Calculated properties

AgPO3 in P21/c, interstitial O, in the growth that favours it most by r²SCAN with HSE06 band edges (remark: further charges may be stable) -> E_f(q = 0, E_F = E_VBM) 2.64 eV, E_f(q = -1, E_F = E_VBM) 3.04 eV, E_f(q = -2, E_F = E_VBM) 5.42 eV